DFT results

Q: What does LAK with a full core hole on r2SCAN geometries give for an O atom (neighbours Ga at 1.84 Å (which has 4 O), Ga at 1.90 Å (5 O), Ga at 1.91 Å (3 O); 2.96 Å from the defect) at an O vacancy (charge 0; the missing O was bonded to 1 In and 2 Ga; nearest metals Ga at 1.3 Å, Ga at 1.7 Å, In at 2.5 Å, Ga at 3.1 Å and Ga at 3.4 Å) in amorphous In-Ga-Zn oxide (In:Ga:Zn = 1:4:1) (1 eV broadening, energy scale calibrated to ZnO's measured peak) (remark: not checked against measurements; a learned potential made the glass)?
A: The O K-edge absorption intensity at the top of peak 1 of 2 (as a cross section) is 1.07 Mb and the X-ray absorption cross-section σ at the 2nd of 2 O K-edge peaks is 0.96 Mb.

Task: estimate the r2SCAN with a full core hole result for an O atom (of a hydroxyl; neighbours In at 2.16 Å (which has 6 O), In at 2.17 Å (5 O), In at 2.33 Å (5 O); H at 0.990 Å; 0.99 Å from the defect) at interstitial H (charge +1; as a hydroxyl; nearest metals In at 2.6 Å, In at 2.6 Å, In at 2.7 Å, Zn at 2.8 Å and Zn at 2.9 Å) in amorphous InZnO_x (In/Zn = 2/1) (broadening width 1 eV, energies corrected to reproduce the experimental peak in ZnO) (remark: not checked against measurements; a learned potential made the glass).
Answer: maximum cross section σ_max of the sole O K-edge absorption peak 1.46 Mb

Q: What does r2SCAN with half a core hole give for an O atom (neighbours In at 2.14 Å (which has 6 O), In at 2.21 Å (5 O), In at 2.27 Å (5 O), In at 2.36 Å (5 O); 1.92 Å from the defect) at an O vacancy (charge +2; the missing O was bonded to 2 In and 1 Zn; nearest metals In at 1.9 Å, Zn at 2.0 Å, In at 2.2 Å, In at 3.0 Å and In at 3.2 Å) in amorphous InZnO_x (In/Zn = 5/1) (broadening width 1 eV, energies corrected to reproduce the experimental peak in ZnO) (remark: not checked against measurements; a learned potential made the glass; the structure isn't a minimum in HSE06)?
A: The O K-edge absorption intensity at the top of peak 1 of 2 (as a cross section) is 1.53 Mb and the X-ray absorption cross-section σ at the 2nd of 2 O K-edge peaks is 0.86 Mb.

Task: estimate the r2SCAN with half a core hole result for an O atom (neighbours In at 2.09 Å (which has 5 O), Zn at 2.15 Å (4 O), Zn at 2.16 Å (5 O), In at 2.26 Å (6 O)) in amorphous In-Ga-Zn oxide (In:Ga:Zn = 5:1:6) (defect-free, quenched sample 5, 1 eV broadening, energy scale calibrated to ZnO's measured peak) (remark: not checked against measurements; a learned potential made the glass).
Answer: O K-edge absorption intensity at the top of peak 1 of 4 (as a cross section) 1.27 Mb, X-ray absorption cross-section σ at the 2nd of 4 O K-edge peaks 0.79 Mb, O K-edge absorption cross section at the 3rd of 4 peaks 0.83 Mb and O K-edge NEXAFS peak height (absolute cross section, 4th of 4 peaks) 0.53 Mb

Task: estimate the r2SCAN with half a core hole result for an O atom (neighbours Zn at 1.94 Å (which has 4 O), Zn at 1.97 Å (5 O), In at 2.04 Å (6 O)) in a-In–Ga–Zn–O with cation ratio In:Ga:Zn = 2:2:1 (non-defective cell, melt-quench realization 8, spectrum broadened by 1 eV, photon energies calibrated using the experimental ZnO peak) (remark: not checked against measurements; a learned potential made the glass).
Answer: O K-edge absorption intensity at the top of peak 1 of 5 (as a cross section) 0.77 Mb, X-ray absorption cross-section σ at the 2nd of 5 O K-edge peaks 0.88 Mb, O K-edge absorption cross section at the 3rd of 5 peaks 0.78 Mb, O K-edge NEXAFS peak height (absolute cross section, 4th of 5 peaks) 0.58 Mb and O K-edge NEXAFS peak height (absolute cross section, 5th of 5 peaks) 0.50 Mb

Task: estimate the r2SCAN with a full core hole result for an O atom (of a hydroxyl; neighbours Zn at 2.01 Å (which has 4 O), Zn at 2.09 Å (4 O), Zn at 2.18 Å (4 O); H at 0.969 Å; 0.97 Å from the defect) at interstitial H (charge +1; as a hydroxyl; nearest metals Zn at 2.6 Å, Zn at 2.7 Å, Zn at 2.8 Å, Zn at 3.0 Å and Zn at 3.0 Å) in amorphous Ga-Zn oxide (Ga:Zn = 1:5) (1 eV broadening, energy scale calibrated to ZnO's measured peak) (remark: not checked against measurements; a learned potential made the glass; includes a lasting rearrangement of the glass).
Answer: O K-edge absorption intensity at the top of peak 1 of 2 (as a cross section) 1.42 Mb and X-ray absorption cross-section σ at the 2nd of 2 O K-edge peaks 0.44 Mb

Q: What does r2SCAN with half a core hole give for an O atom (neighbours In at 2.23 Å (which has 5 O), In at 2.24 Å (6 O), In at 2.28 Å (6 O), In at 2.33 Å (5 O)) in amorphous In-Ga-Zn oxide (In:Ga:Zn = 3:2:1) (defect-free, quenched sample 1, 1 eV broadening, energy scale calibrated to ZnO's measured peak) (remark: not checked against measurements; a learned potential made the glass)?
A: The O K-edge absorption intensity at the top of peak 1 of 3 (as a cross section) is 1.09 Mb, the X-ray absorption cross-section σ at the 2nd of 3 O K-edge peaks is 1.23 Mb and the O K-edge absorption cross section at the 3rd of 3 peaks is 0.42 Mb.

Q: What does LAK with a full core hole on r2SCAN geometries give for an O atom (neighbours Ga at 1.82 Å (which has 4 O), Ga at 1.89 Å (5 O), Ga at 2.04 Å (5 O)) in amorphous In-Ga oxide (In:Ga = 1:5) (defect-free, quenched sample 3, rearranged to a lower form, 1 eV broadening, energy scale calibrated to ZnO's measured peak) (remark: not checked against measurements; a learned potential made the glass)?
A: The O K-edge absorption intensity at the top of peak 1 of 3 (as a cross section) is 1.32 Mb, the X-ray absorption cross-section σ at the 2nd of 3 O K-edge peaks is 0.69 Mb and the O K-edge absorption cross section at the 3rd of 3 peaks is 0.65 Mb.

Task: estimate the r2SCAN with a full core hole result for an O atom (neighbours Ga at 2.00 Å (which has 6 O), Zn at 2.02 Å (4 O), In at 2.19 Å (6 O), In at 2.19 Å (5 O)) in a-In–Ga–Zn–O with cation ratio In:Ga:Zn = 1:2:1 (non-defective cell, melt-quench realization 8, spectrum broadened by 1 eV, photon energies calibrated using the experimental ZnO peak) (remark: not checked against measurements; a learned potential made the glass).
Answer: O K-edge absorption intensity at the top of peak 1 of 4 (as a cross section) 0.98 Mb, X-ray absorption cross-section σ at the 2nd of 4 O K-edge peaks 0.96 Mb, O K-edge absorption cross section at the 3rd of 4 peaks 0.88 Mb and O K-edge NEXAFS peak height (absolute cross section, 4th of 4 peaks) 0.28 Mb

Task: estimate the r2SCAN with a full core hole result for an O atom (neighbours Ga at 1.86 Å (which has 5 O), In at 2.10 Å (5 O), In at 2.10 Å (5 O); 2.57 Å from the defect) at an O vacancy (charge 0; the missing O was bonded to 3 In and 1 Zn; nearest metals In at 1.4 Å, In at 2.0 Å, In at 2.7 Å, Zn at 2.7 Å and Ga at 3.1 Å) in non-crystalline InGaZnO4 formed by cooling at 3 kelvin per picosecond (broadening width 1 eV, energies corrected to reproduce the experimental peak in ZnO) (remark: not checked against measurements; a learned potential made the glass; it may ionize in a larger cell).
Answer: O K-edge absorption intensity at the top of peak 1 of 3 (as a cross section) 0.68 Mb, X-ray absorption cross-section σ at the 2nd of 3 O K-edge peaks 0.78 Mb and O K-edge absorption cross section at the 3rd of 3 peaks 0.75 Mb

Task: estimate the LAK with a full core hole on r2SCAN geometries result for an O atom (of a hydroxyl; neighbours Ga at 1.92 Å (which has 4 O), Zn at 2.01 Å (4 O), Zn at 2.28 Å (5 O); H at 1.025 Å; 1.02 Å from the defect) at interstitial H (charge +1; as a hydroxyl; nearest metals Ga at 2.2 Å, Ga at 2.4 Å, Zn at 2.5 Å, Zn at 2.7 Å and Zn at 2.9 Å) in amorphous Ga-Zn oxide (Ga:Zn = 1:2) (1 eV broadening, energy scale calibrated to ZnO's measured peak) (remark: not checked against measurements; a learned potential made the glass).
Answer: maximum cross section σ_max of the sole O K-edge absorption peak 1.30 Mb

Task: estimate the r2SCAN with half a core hole result for an O atom (neighbours In at 2.03 Å (which has 5 O), In at 2.07 Å (6 O), In at 2.17 Å (6 O)) in amorphous In2O3 (defect-free, quenched sample 7, 1 eV broadening, energy scale calibrated to ZnO's measured peak) (remark: not checked against measurements; a learned potential made the glass).
Answer: O K-edge absorption intensity at the top of peak 1 of 3 (as a cross section) 1.07 Mb, X-ray absorption cross-section σ at the 2nd of 3 O K-edge peaks 0.92 Mb and O K-edge absorption cross section at the 3rd of 3 peaks 0.68 Mb

Task: estimate the LAK with a full core hole on r2SCAN geometries result for an O atom (neighbours In at 2.11 Å (which has 6 O), In at 2.14 Å (5 O), In at 2.15 Å (6 O), In at 2.58 Å (7 O)) in amorphous InGaO_x (In/Ga = 3/1) (non-defective cell, melt-quench realization 7, spectrum broadened by 1 eV, photon energies calibrated using the experimental ZnO peak) (remark: not checked against measurements; a learned potential made the glass).
Answer: O K-edge absorption intensity at the top of peak 1 of 3 (as a cross section) 0.95 Mb, X-ray absorption cross-section σ at the 2nd of 3 O K-edge peaks 0.78 Mb and O K-edge absorption cross section at the 3rd of 3 peaks 0.34 Mb

Q: What does r2SCAN with half a core hole give for an O atom (neighbours Ga at 1.91 Å (which has 4 O), Zn at 1.94 Å (4 O), Zn at 1.99 Å (3 O), Zn at 2.13 Å (4 O); 2.28 Å from the defect) at an O vacancy (charge +2; the missing O was bonded to 1 Ga and 3 Zn; nearest metals Zn at 2.2 Å, Zn at 2.3 Å, Zn at 2.3 Å, Ga at 2.7 Å and Zn at 3.2 Å) in a-In–Ga–Zn–O with cation ratio In:Ga:Zn = 1:1:2 (broadening width 1 eV, energies corrected to reproduce the experimental peak in ZnO) (remark: not checked against measurements; a learned potential made the glass)?
A: The O K-edge absorption intensity at the top of peak 1 of 3 (as a cross section) is 1.14 Mb, the X-ray absorption cross-section σ at the 2nd of 3 O K-edge peaks is 0.71 Mb and the O K-edge absorption cross section at the 3rd of 3 peaks is 0.42 Mb.

Q: What does r2SCAN with half a core hole give for an O atom (neighbours Ga at 1.91 Å (which has 5 O), In at 2.14 Å (5 O), In at 2.16 Å (5 O)) in amorphous InGaO_x (In/Ga = 1/2) (non-defective cell, melt-quench realization 5, spectrum broadened by 1 eV, photon energies calibrated using the experimental ZnO peak) (remark: not checked against measurements; a learned potential made the glass)?
A: The O K-edge absorption intensity at the top of peak 1 of 3 (as a cross section) is 0.97 Mb, the X-ray absorption cross-section σ at the 2nd of 3 O K-edge peaks is 1.04 Mb and the O K-edge absorption cross section at the 3rd of 3 peaks is 0.72 Mb.

Q: What does r2SCAN with a full core hole give for an O atom (neighbours Zn at 1.92 Å (which has 4 O), Zn at 1.93 Å (4 O), In at 2.08 Å (6 O)) in amorphous InZnO_x (In/Zn = 1/2) (non-defective cell, melt-quench realization 4, spectrum broadened by 1 eV, photon energies calibrated using the experimental ZnO peak) (remark: not checked against measurements; a learned potential made the glass)?
A: The O K-edge absorption intensity at the top of peak 1 of 3 (as a cross section) is 0.91 Mb, the X-ray absorption cross-section σ at the 2nd of 3 O K-edge peaks is 0.76 Mb and the O K-edge absorption cross section at the 3rd of 3 peaks is 0.56 Mb.

Task: estimate the r2SCAN with half a core hole result for an O atom (of a hydroxyl; neighbours Zn at 1.98 Å (which has 4 O), In at 2.15 Å (5 O), Zn at 2.20 Å (4 O); H at 1.004 Å; 1.0 Å from the defect) at interstitial H (charge +1; as a hydroxyl; nearest metals Zn at 2.5 Å, Zn at 2.5 Å, In at 2.6 Å, Zn at 2.9 Å and Zn at 2.9 Å) in amorphous InZnO_x (In/Zn = 1/1) (broadening width 1 eV, energies corrected to reproduce the experimental peak in ZnO) (remark: not checked against measurements; a learned potential made the glass).
Answer: O K-edge absorption intensity at the top of peak 1 of 2 (as a cross section) 0.72 Mb and X-ray absorption cross-section σ at the 2nd of 2 O K-edge peaks 1.42 Mb

Q: What does LAK with a full core hole on r2SCAN geometries give for an O atom (neighbours Ga at 1.83 Å (which has 4 O), Ga at 1.84 Å (4 O), Zn at 2.35 Å (5 O), In at 2.37 Å (6 O)) in a-In–Ga–Zn–O with cation ratio In:Ga:Zn = 2:3:1 (non-defective cell, melt-quench realization 1, spectrum broadened by 1 eV, photon energies calibrated using the experimental ZnO peak) (remark: not checked against measurements; a learned potential made the glass)?
A: The O K-edge absorption intensity at the top of peak 1 of 3 (as a cross section) is 1.08 Mb, the X-ray absorption cross-section σ at the 2nd of 3 O K-edge peaks is 1.00 Mb and the O K-edge absorption cross section at the 3rd of 3 peaks is 0.62 Mb.

Task: estimate the LAK with a full core hole on r2SCAN geometries result for an O atom (neighbours In at 2.06 Å (which has 6 O), In at 2.07 Å (5 O), In at 2.14 Å (5 O)) in amorphous In-Ga-Zn oxide (In:Ga:Zn = 3:1:1) (defect-free, quenched sample 6, 1 eV broadening, energy scale calibrated to ZnO's measured peak) (remark: not checked against measurements; a learned potential made the glass).
Answer: O K-edge absorption intensity at the top of peak 1 of 3 (as a cross section) 1.04 Mb, X-ray absorption cross-section σ at the 2nd of 3 O K-edge peaks 0.48 Mb and O K-edge absorption cross section at the 3rd of 3 peaks 0.53 Mb

Q: What does r2SCAN with a full core hole give for an O atom (of a hydroxyl; neighbours Ga at 1.89 Å (which has 4 O), Zn at 2.15 Å (4 O), Zn at 2.15 Å (5 O); H at 0.977 Å; 0.98 Å from the defect) at interstitial H (charge +1; as a hydroxyl; nearest metals Ga at 2.3 Å, Zn at 2.6 Å, Zn at 2.6 Å, Ga at 3.1 Å and Zn at 3.1 Å) in amorphous GaZnO_x (Ga/Zn = 2/1) (broadening width 1 eV, energies corrected to reproduce the experimental peak in ZnO) (remark: not checked against measurements; a learned potential made the glass)?
A: The O K-edge absorption intensity at the top of peak 1 of 2 (as a cross section) is 1.59 Mb and the X-ray absorption cross-section σ at the 2nd of 2 O K-edge peaks is 0.37 Mb.

Q: What does LAK with a full core hole on r2SCAN geometries give for an O atom (neighbours Ga at 1.81 Å (which has 4 O), Zn at 1.85 Å (4 O), Zn at 1.91 Å (4 O)) in amorphous Ga-Zn oxide (Ga:Zn = 1:1) (defect-free, quenched sample 8, 1 eV broadening, energy scale calibrated to ZnO's measured peak) (remark: not checked against measurements; a learned potential made the glass)?
A: The O K-edge absorption intensity at the top of peak 1 of 3 (as a cross section) is 1.10 Mb, the X-ray absorption cross-section σ at the 2nd of 3 O K-edge peaks is 0.56 Mb and the O K-edge absorption cross section at the 3rd of 3 peaks is 0.48 Mb.

Task: estimate the LAK with a full core hole on r2SCAN geometries result for an O atom (neighbours Zn at 2.07 Å (which has 4 O), In at 2.15 Å (5 O), In at 2.26 Å (5 O), In at 2.35 Å (6 O)) in a-In–Ga–Zn–O with cation ratio In:Ga:Zn = 2:1:1 (non-defective cell, melt-quench realization 5, spectrum broadened by 1 eV, photon energies calibrated using the experimental ZnO peak) (remark: not checked against measurements; a learned potential made the glass).
Answer: O K-edge absorption intensity at the top of peak 1 of 2 (as a cross section) 0.96 Mb and X-ray absorption cross-section σ at the 2nd of 2 O K-edge peaks 0.84 Mb

Q: What does LAK with a full core hole on r2SCAN geometries give for an O atom (neighbours Ga at 1.85 Å (which has 4 O), Ga at 1.86 Å (4 O), Ga at 1.92 Å (5 O)) in amorphous form of Ga2O3 (non-defective cell, melt-quench realization 5, spectrum broadened by 1 eV, photon energies calibrated using the experimental ZnO peak) (remark: not checked against measurements; a learned potential made the glass)?
A: The O K-edge absorption intensity at the top of peak 1 of 2 (as a cross section) is 1.28 Mb and the X-ray absorption cross-section σ at the 2nd of 2 O K-edge peaks is 0.97 Mb.

Q: What does r2SCAN with half a core hole give for an O atom (neighbours Ga at 1.85 Å (which has 5 O), Zn at 1.97 Å (4 O), In at 2.20 Å (6 O), In at 2.58 Å (6 O)) in a-In–Ga–Zn–O with cation ratio In:Ga:Zn = 2:1:2 (non-defective cell, melt-quench realization 6, spectrum broadened by 1 eV, photon energies calibrated using the experimental ZnO peak) (remark: not checked against measurements; a learned potential made the glass)?
A: The O K-edge absorption intensity at the top of peak 1 of 3 (as a cross section) is 1.03 Mb, the X-ray absorption cross-section σ at the 2nd of 3 O K-edge peaks is 0.88 Mb and the O K-edge absorption cross section at the 3rd of 3 peaks is 0.62 Mb.